DFT results

1. γ-trizinc bis(orthophosphate), temperature: 200: r²SCAN lattice thermal conductivity in its best direction at 200 K by the Boltzmann equation in r2SCAN 2.39 W/(m K), mean lattice thermal conductivity with one isotope of each element at 200 K by the Boltzmann equation in r2SCAN 1.86 W/(m K), share of the heat-carrying phonons' scattering that is by four-phonon collisions at 200 K by the Boltzmann equation in r2SCAN 18.1 %, free path beyond which half of the heat is carried at 200 K by the Boltzmann equation in r2SCAN 9.8 nm, lattice thermal conductivity along a at 200 K by the Boltzmann equation in r2SCAN 1.98 W/(m K), lattice thermal conductivity along b at 200 K by the Boltzmann equation in r2SCAN 1.24 W/(m K)